bare W(110) vs. amorphous Si3N4 (4.3 nm⁻² NH2, 4.3 nm⁻² NH), initial uptake of MoCl5 after the inhibitor acetylacetone (enol) (100 Pa; a layer with a one-molecule gap in each cell wherever it stays), under 10 Pa of precursor by transition-state theory on rev-vdW-DF2//r2SCAN+rVV10 (no better than guessing on published processes) (remark: this method missed its lab check on sticking probabilities; first steps on ideal surfaces, not a film's selectivity; one patch of a glass that a learned potential made; the slab has a lower form; this approach missed its lab check on selectivity; uptake on Si3N4 may be too high; uptake on W(110) may be too high) → log10 of the ratio of the uptake rate on W(110) to that on Si3N4 at 250 °C 0.0, log10 of the ratio of the uptake rate on W(110) to that on Si3N4 at 400 °C 0.5